LaH2Cl [R-3m, No. 166]; r²SCAN+D3(BJ); hole effective mass (harmonic mean over directions) 0.513 mₑ
ZrIr2Si, (001) film, about 10 Å thick (on the ordered crystal's own axes), with Ni for the outermost Ir; DFT-r2SCAN; work function 4.13 eV
Zn3MgS2TeSe [Pm, No. 6]; DFT-PBEsol; density ρ 4.462 g/cc; ⟨d_NN⟩ 2.393 Å; unit cell dimension a 6.473 Å; b lattice parameter 4.006 Å; unit cell dimension c 7.049 Å; angle between the a and c axes of the conventional cell 90.18 deg
SnAu8 [I4/mmm, No. 139]; DFT-r2SCAN; volume per atom 18.1 Å³ per atom
V8Ta3Hf [P3m1, No. 156]; HSE12s; DOS near E_F (about ±0.4 eV) 1.062 states/eV per atom
MoZr3C2N2 [Cm, No. 8], (010) face, film thickness 8.0 Å; r²SCAN+SOC; DOS near E_F (about ±0.2 eV) 0.389 states/eV per atom
NiPtFe2 [R-3m, No. 166]; DFT-r2SCAN; formation energy per atom -0.05 eV/atom
Al2CoTeO8 [Cmmm, No. 65]; HSE12s; theoretical energy band gap 2.23 eV